Calculated properties

compound & symmetry & case & theory & result \\
\hline
trigonal P2Se3 & P-3m1, #164 & on the lattice of As2Se3 & PBEsol+D3(BJ) & elastic stiffness c44 6.65 GPa; ν_VRH 0.226 \\
Mn2VGa3 & P4/mmm & - & r2SCAN & ΔH_f -0.24 eV per atom \\